According to r2SCAN+rVV10, polar orthorhombic (Pca21) Hf$_{0.5}$Zr$_{0.5}$O$_{2}$ with La on 6.25% of the cation sites and compensating vacancies on 1.56% of the O sites ((001) film at +2% biaxial strain, one quasi-random Hf15Zr15La2O63 cell) (remark: not checked against measurements) has a mean static dielectric constant at fixed strain of 26.3, a static dielectric constant normal to the film at fixed strain of 27.5, a ⟨ε$_{∞}$⟩ of 4.84, a static k value along the long a-axis at fixed strain of 22.4, a static dielectric tensor component ε$_{22}$ at constant strain of 29.0 and a κ along the polar axis c (static, fixed strain) of 27.5. According to DFT (LDA), the Sr$_{4}$Ti$_{3}$O$_{10}$ member of the Ruddlesden-Popper homologous series ((001) film at +3% biaxial strain, space group Aea2, the ideal Ruddlesden-Popper cell's axes a ≤ b, single domain at 0 K and fixed strain) (remark: the same calculation in r2SCAN+rVV10 missed its lab check; the Ruddlesden-Popper cell can't hold tilts that may lower it; the cell is polar, so this may be a frozen ferroelectric's response) has a mean static dielectric constant ε$_{0}$ of 46.2, a static k value in the film thickness direction of 25.3, an a-axis static dielectric constant of 56.7, a static permittivity ε$_{b}$ of 56.7 and a c-axis static dielectric constant of 25.3. At the DFT (LDA) level, the tetragonal (P42/nmc) phase of ZrO$_{2}$ doped with Y on 6.25% of cation sites, with 1.56% of the O sites vacant for charge compensation (clamped to the polar phase's (111) plane at -1% biaxial strain, in its own lowest orientation, one quasi-random Zr30Y2O63 cell) (remark: the same calculation in r2SCAN+rVV10 missed its lab check) shows a mean static dielectric constant at fixed strain of 35.6, a static permittivity normal to the film at fixed strain, with its fourfold axis at about 55° to the film's normal of 38.0, a lowest principal clamped static permittivity ε^S of 23.3, an intermediate principal static dielectric constant at constant strain of 36.6 and an ε$_{max}$^S (static, largest principal value) of 46.8. According to DFT (LDA), t-phase (P42/nmc) ZrO$_{2}$ with Al and Sc dopants on 6.25% and 6.25% of the cation sites and compensating vacancies on 3.12% of the O sublattice (stress-free, one quasi-random Zr28Al2Sc2O62 cell) (remark: the same calculation in r2SCAN+rVV10 missed its lab check; the tetragonal cell is distorted, and is tetragonal only on average) has a mean static dielectric constant at fixed strain of 29.4, a lowest principal clamped static permittivity ε^S of 23.9, an intermediate principal static dielectric constant at constant strain of 31.4 and an ε$_{max}$^S (static, largest principal value) of 32.9. According to DFT-HSE06, t-phase (P42/nmc) Hf$_{0.5}$Zr$_{0.5}$O$_{2}$ with Al and Y dopants on 6.25% and 6.25% of the cation sites and compensating vacancies on 3.12% of the O sublattice (stress-free, one quasi-random Hf14Zr14Al2Y2O62 cell) (remark: the same calculation in r2SCAN+rVV10 missed its lab check; the tetragonal cell is distorted, and is tetragonal only on average) has a mean static dielectric constant at fixed strain of 26.9, a lowest principal clamped static permittivity ε^S of 23.2, an intermediate principal static dielectric constant at constant strain of 26.8 and an ε$_{max}$^S (static, largest principal value) of 30.7. According to DFT (LDA), lutetium and niobium co-doped ZrO$_{2}$, monoclinic P21/c polymorph, 12.5% and 12.5% of cation sites respectively (stress-free, one quasi-random Zr24Lu4Nb4O64 cell) has a mean static dielectric constant at fixed strain of 20.6, a lowest principal clamped static permittivity ε^S of 16.4, an intermediate principal static dielectric constant at constant strain of 21.6 and an ε$_{max}$^S (static, largest principal value) of 23.7. According to r2SCAN+rVV10 with PBEsol's Born charges and ε∞, BaTiO$_{3}$ (perovskite) ((111) film clamped to the lattice of SrRuO3, space group R3m, pseudocubic axes a ≤ b ≤ c, single domain at 0 K and fixed strain) (remark: this method missed its lab check; functionals disagree over twofold along one direction; the cell is polar, so this may be a frozen ferroelectric's response) has a mean static dielectric constant ε$_{0}$ of 66.3, a static k value in the film thickness direction of 49.6, an a-axis static dielectric constant of 65.9, a static permittivity ε$_{b}$ of 65.9 and a c-axis static dielectric constant of 66.9. According to DFT-PBEsol, Pca2_1 ZrO$_{2}$:(La,Ga) with 6.25% La and 6.25% Ga on the cation sublattice and 3.12% charge-compensating V_O on the O sublattice (stress-free, one quasi-random Zr28La2Ga2O62 cell) (remark: the polar phase is strongly distorted; linear only in small fields) has a mean static dielectric constant at fixed strain of 40.6, a static k value along the long a-axis at fixed strain of 22.7, a static dielectric tensor component ε$_{22}$ at constant strain of 32.0 and a κ along the polar axis c (static, fixed strain) of 67.1. At the DFT (LDA) level, vacancy-compensated Sc-doped Hf$_{0.5}$Zr$_{0.5}$O$_{2}$ (monoclinic, P21/c) with 6.25% Sc on cation sites and 1.56% vacancies on O sites (clamped to the polar phase's (001) plane at +1% biaxial strain, in its own lowest orientation, one quasi-random Hf15Zr15Sc2O63 cell) (remark: not checked against measurements) shows a mean static dielectric constant at fixed strain of 18.7, a zero-frequency out-of-plane permittivity, strain-clamped, with the long axis along the film normal and an in-plane twofold axis of 15.6, a ⟨ε$_{∞}$⟩ of 5.11, a lowest principal clamped static permittivity ε^S of 15.4, an intermediate principal static dielectric constant at constant strain of 20.0 and an ε$_{max}$^S (static, largest principal value) of 20.7. According to DFT-r2SCAN, polar orthorhombic (Pca21) HfO2 with Ga on 12.5% of the cation sites and Ta on 12.5% of the cation sites (stress-free, one quasi-random Hf24Ga4Ta4O64 cell) (remark: the polar phase is strongly distorted) has a mean static dielectric constant at fixed strain of 31.6, a static k value along the long a-axis at fixed strain of 18.5, a static dielectric tensor component ε$_{22}$ at constant strain of 35.0 and a κ along the polar axis c (static, fixed strain) of 41.3. According to DFT-r2SCAN, orthorhombic (oIII, Pca2_1) Hf$_{0.5}$Zr$_{0.5}$O$_{2}$ with 3.12% of its oxygen sites left vacant without charge compensation ((001) film at +2% biaxial strain, one quasi-random Hf16Zr16O62 cell) (remark: not checked against measurements) has a mean static dielectric constant at fixed strain of 26.0, a static dielectric constant normal to the film at fixed strain of 26.5, a ⟨ε$_{∞}$⟩ of 5.27, a static k value along the long a-axis at fixed strain of 22.2, a static dielectric tensor component ε$_{22}$ at constant strain of 29.4 and a κ along the polar axis c (static, fixed strain) of 26.5. At the r2SCAN+rVV10 level, Si-doped t-Hf$_{0.5}$Zr$_{0.5}$O$_{2}$ (P42/nmc, 6.25% Si on cation sites) (clamped to the polar phase's (111) plane at -2% biaxial strain, in its own lowest orientation, one quasi-random Hf15Zr15Si2O64 cell) (remark: this method missed its lab check; the tetragonal cell is distorted, and is tetragonal only on average) shows a mean static dielectric constant at fixed strain of 28.9, a static permittivity normal to the film at fixed strain, with its fourfold axis at about 55° to the film's normal of 27.7, a lowest principal clamped static permittivity ε^S of 19.1, an intermediate principal static dielectric constant at constant strain of 27.7 and an ε$_{max}$^S (static, largest principal value) of 39.9. At the r2SCAN+rVV10 level, polar orthorhombic (Pca21) HfO$_{2}$ with Sr on 3.12% of the cation sites and compensating vacancies on 1.56% of the O sites ((111) film at +2% biaxial strain, one quasi-random Hf31SrO63 cell) (remark: not checked against measurements) shows a mean static dielectric constant at fixed strain of 23.3, a static dielectric constant normal to the film at fixed strain of 21.8, a ⟨ε$_{∞}$⟩ of 4.67, a static k value along the long a-axis at fixed strain of 20.3, a static dielectric tensor component ε$_{22}$ at constant strain of 24.7 and a κ along the polar axis c (static, fixed strain) of 24.9. At the DFT-PBEsol level, SrTiO$_{3}$ (perovskite) ((110) film clamped to the lattice of SrRuO3, space group Cc, pseudocubic axes a ≤ b, single domain at 0 K and fixed strain) (remark: the same calculation in r2SCAN+rVV10 missed its lab check; a very soft mode makes the permittivity uncertain normal to the film; functionals disagree over twofold along one direction; functionals disagree on how polar it is; the cell is polar, so this may be a frozen ferroelectric's response; omits the quantum motion that keeps real SrTiO3 non-polar) shows a mean static dielectric constant ε$_{0}$ of 229, a static k value in the film thickness direction of 199, an a-axis static dielectric constant of 240, a static permittivity ε$_{b}$ of 240 and a c-axis static dielectric constant of 208. At the r2SCAN+rVV10 level, the tetragonal (P42/nmc) phase of ZrO$_{2}$ doped with Nd on 6.25% of cation sites, with 1.56% of the O sites vacant for charge compensation (clamped to the polar phase's (111) plane at 0% biaxial strain, in its own lowest orientation, one quasi-random Zr30Nd2O63 cell) (remark: this method missed its lab check; the tetragonal cell is distorted, and is tetragonal only on average) shows a mean static dielectric constant at fixed strain of 43.8, a static permittivity normal to the film at fixed strain, with its fourfold axis at about 55° to the film's normal of 45.7, a lowest principal clamped static permittivity ε^S of 23.3, an intermediate principal static dielectric constant at constant strain of 41.7 and an ε$_{max}$^S (static, largest principal value) of 66.4. At the DFT-PBEsol level, SrTiO$_{3}$ (perovskite) ((111) film at -3% biaxial strain, space group C2/m, pseudocubic axes a ≤ b ≤ c, single domain at 0 K and fixed strain) (remark: the same calculation in r2SCAN+rVV10 missed its lab check; functionals disagree over twofold along one direction; omits the quantum motion that keeps real SrTiO3 non-polar) shows a mean static dielectric constant ε$_{0}$ of 285, a static k value in the film thickness direction of 453, an a-axis static dielectric constant of 277, a static permittivity ε$_{b}$ of 288 and a c-axis static dielectric constant of 288. At the DFT (LDA) level, m-HfO$_{2}$ (P21/c) with 12.5 cat.% Si filling consecutive cation layers one by one along the polar phase's a axis (stress-free, Hf28Si4O64 cell) shows a mean static dielectric constant at fixed strain of 17.3, a lowest principal clamped static permittivity ε^S of 14.5, an intermediate principal static dielectric constant at constant strain of 18.0 and an ε$_{max}$^S (static, largest principal value) of 19.3. According to DFT-r2SCAN, the tetragonal (P42/nmc) phase of Hf$_{0.5}$Zr$_{0.5}$O$_{2}$ doped with Eu on 6.25% of cation sites, with 1.56% of the O sites vacant for charge compensation (stress-free, one quasi-random Hf15Zr15Eu2O63 cell) (remark: the same calculation in r2SCAN+rVV10 missed its lab check; the tetragonal cell is distorted, and is tetragonal only on average) has a mean static dielectric constant at fixed strain of 40.5, a lowest principal clamped static permittivity ε^S of 21.4, an intermediate principal static dielectric constant at constant strain of 45.9 and an ε$_{max}$^S (static, largest principal value) of 54.1. At the r2SCAN+rVV10 with PBEsol's Born charges and ε∞ level, a rutile cell of 8 TiO$_{2}$ formula units with 1 Ti replaced with Sc and 1 Li inserted interstitially (lowest arrangement found, stress-free, space group P1, the ideal rutile cell's axes a ≤ b, single domain at 0 K and fixed strain) (remark: this method missed its lab check; functionals disagree on whether it's polar; the cell is polar, so this may be a frozen ferroelectric's response; undoped rutile TiO2 comes out much too soft) shows a mean static dielectric constant ε$_{0}$ of 155, an a-axis static dielectric constant of 140, a static permittivity ε$_{b}$ of 184 and a c-axis static dielectric constant of 140. According to DFT-PBEsol, anatase TiO2 ((101) film at -0.5% biaxial strain, space group C2/m, the ideal anatase cell's axes, single domain at 0 K and fixed strain) (remark: the same calculation in r2SCAN+rVV10 missed its lab check) has a mean static dielectric constant ε$_{0}$ of 50.6, a static k value in the film thickness direction of 61.8, an a-axis static dielectric constant of 65.5, a static permittivity ε$_{b}$ of 57.1 and a c-axis static dielectric constant of 29.1. At the r2SCAN+rVV10 level, Ti-doped t-ZrO$_{2}$ (P42/nmc, 6.25% Ti on cation sites) (clamped to the polar phase's (001) plane at +1% biaxial strain, in its own lowest orientation, one quasi-random Zr30Ti2O64 cell) (remark: this method missed its lab check; the tetragonal cell is distorted, and is tetragonal only on average) shows a mean static dielectric constant at fixed strain of 42.2, a static permittivity normal to the film at fixed strain, with its fourfold axis in the film's plane of 58.0, a lowest principal clamped static permittivity ε^S of 18.2, an intermediate principal static dielectric constant at constant strain of 47.5 and an ε$_{max}$^S (static, largest principal value) of 60.8. At the r2SCAN+rVV10 with PBEsol's Born charges and ε∞ level, perovskite (SrTiO$_{3}$)_8 containing 4 Sr-site La and 4 Ti-site Sc (one quasi-random cell, stress-free, space group P1, pseudocubic axes a ≤ b ≤ c, single domain at 0 K and fixed strain) (remark: this method missed its lab check; the cell is polar, so this may be a frozen ferroelectric's response; omits the quantum motion that keeps real SrTiO3 non-polar) shows a mean static dielectric constant ε$_{0}$ of 51.3, an a-axis static dielectric constant of 48.7, a static permittivity ε$_{b}$ of 57.6 and a c-axis static dielectric constant of 47.7. At the DFT-r2SCAN level, tetragonal (P42/nmc) Hf0.5Zr0.5O2 with Lu on 18.8% of the cation sites and compensating vacancies on 4.69% of the O sites (stress-free, one quasi-random Hf13Zr13Lu6O61 cell) (remark: the same calculation in r2SCAN+rVV10 missed its lab check; the tetragonal cell is distorted, and is tetragonal only on average; nearer to cubic than to tetragonal) shows a mean static dielectric constant at fixed strain of 31.0, a lowest principal clamped static permittivity ε^S of 28.0, an intermediate principal static dielectric constant at constant strain of 29.2 and an ε$_{max}$^S (static, largest principal value) of 35.7. According to DFT (LDA), the tetragonal (P42/nmc) phase of Hf$_{0.5}$Zr$_{0.5}$O$_{2}$ doped with Mg on 6.25% of cation sites, with 3.12% of the O sites vacant for charge compensation (stress-free, one quasi-random Hf15Zr15Mg2O62 cell) (remark: the same calculation in r2SCAN+rVV10 missed its lab check) has a mean static dielectric constant at fixed strain of 37.9, a lowest principal clamped static permittivity ε^S of 21.7, an intermediate principal static dielectric constant at constant strain of 39.0 and an ε$_{max}$^S (static, largest principal value) of 53.1.